Calculated properties

When Sr2Cu4AgAs3 (P-4m2) is calculated with DFT (r2SCAN), the σ_abs/V for a small spherical nanoparticle in water at λ = 400–700 nm is 15 μm²/μm³ and the σ_abs/V for a small spherical nanoparticle in water at λ = 700–1350 nm is 7.2 μm²/μm³.
When ordered GeBr1.5Cl0.5 (C2/m) is calculated with hybrid DFT (HSE06), the calculated minimum direct band gap is 2.98 eV and the calculated E_g (with SOC) is 2.93 eV.
When Ba2FeS3 (Pnma) is calculated with r2SCAN+rVV10 shifted to the HSE06 gap, the index of refraction for a-polarized light (589 nm) is 2.35, the n_b(589 nm) is 2.40 and the index of refraction along c at a wavelength of 589 nm is 2.48.
We ran r2SCAN+rVV10 on Y6SbTe3S2 (C2/m) and found that its zz component of the Sb electric-field-gradient tensor in its principal axis system is -0.64 ×10²¹ V/m², its Sb quadrupolar asymmetry parameter η_Q is 0.41, its absolute value of eQV_zz/h at the antimony nucleus is 8.38 MHz, its maximum antimony nuclear quadrupole resonance (NQR) frequency is 2.44 MHz, its zz component of the S electric-field-gradient tensor in its principal axis system is 0.15 ×10²¹ V/m² and its S quadrupolar asymmetry parameter η_Q is 0.54.
When K2Hf(IO3)6 (R-3) is calculated with DFT (r2SCAN), the cell volume per atom is 16 Å3/atom.
When Ni2Mn3Nb(PO4)6 (P1) is calculated with r2SCAN+U, the valence band edge splitting ΔE_v between spin channels is 0.35 eV and the fully spin-polarised energy range at the bottom of the conduction band is 0.11 eV.
We ran r2SCAN+rVV10 on Sr5Sn2Te2 (Cmce) and found that its conduction-band effective mass is 0.94 mₑ.
We ran DFT (r2SCAN) on Sc2Cu2Al (P4/mbm) and found that its ⟨q_Bader⟩(Sc) is 1.53 e, its ⟨q_Bader⟩(Cu) is -1.45 e and its ⟨q_Bader⟩(Al) is -0.15 e.